Simulation summary

According to r2SCAN, tetragonal Ni2NdGe2 [I4/mmm] has a heat of formation of -0.72 eV per atom.
At the r2SCAN level, orthorhombic PtEr7S5 [Cmcm] shows a heat of formation of -1.99 eV per atom.
At the r2SCAN+rVV10 level, monoclinic ZrIn2Se3 [P2_1/m] shows a heat of formation of -0.96 eV per atom.
At the r2SCAN+U level, orthorhombic Ga2Mg14O17 [Fmm2] shows a heat of formation of -2.74 eV per atom.
According to r2SCAN+U, monoclinic Ba3YbTi4P8O32 [C2] (no spin) has a heat of formation of -3.02 eV per atom.
At the r2SCAN+D4 level, monoclinic ZrHfS6 [Pm] shows a heat of formation of -1.42 eV per atom.
At the r2SCAN+rVV10 level, orpiment (As2S3) [P2_1/c] shows a heat of formation of -0.17 eV per atom. Experiment gives it a formation enthalpy of -22.156 kcal/mol (orpiment, 298 K).
According to r2SCAN+rVV10, monoclinic Bi2TlAu2 [C2/m] has a heat of formation of -0.01 eV per atom.
According to r2SCAN+rVV10, rhombohedral ZrFeF6 [R-3] has a heat of formation of -3.40 eV per atom.
At the HSE06 level, orthorhombic Ti7Pb8GeO32 [Fmm2] shows a heat of formation of -1.80 eV per atom.
At the r2SCAN+rVV10 level, Ho5CoSb2 [Pnma] shows a heat of formation of -0.81 eV per atom.
According to r2SCAN+rVV10, Cu2ZnGeTe3S [Cm] has a heat of formation of -0.27 eV per atom.
At the r2SCAN level, tetragonal CoTmB [P4/nmm] shows a heat of formation of -0.49 eV per atom.
According to r2SCAN, orthorhombic Li2NaBO3 [Pmmn] has a heat of formation of -2.32 eV per atom.
At the r2SCANh level, triclinic SnBa15Te8O40 [P1] shows a heat of formation of -2.20 eV per atom.
According to r2SCAN, rhombohedral Au7CaBa12 [R-3] has a heat of formation of -0.57 eV per atom.
At the r2SCAN level, tetragonal Tl2AsSe [P4/mmm] shows a heat of formation of -0.09 eV per atom.
According to PBEsol, rhombohedral AuTlO2 [R-3m] has a heat of formation of -0.42 eV per atom.
At the r2SCAN level, tetragonal TaTiN [P4/nmm] shows a heat of formation of -1.25 eV per atom.
At the r2SCAN level, hexagonal PdCa2Ge3 [P6/mmm] shows a heat of formation of -0.75 eV per atom.
According to r2SCAN, inverse spinel SnZn2O4 [Imma] has a heat of formation of -1.72 eV per atom.
At the r2SCAN+rVV10 level, monoclinic ZnCu4Ni3 [C2/m] shows a heat of formation of -0.02 eV per atom.
At the r2SCAN level, cubic Al2Co [Fm-3m] shows a heat of formation of -0.19 eV per atom.
According to r2SCAN+rVV10, Hg3Cd8WSe12 [P1] has a heat of formation of -0.42 eV per atom.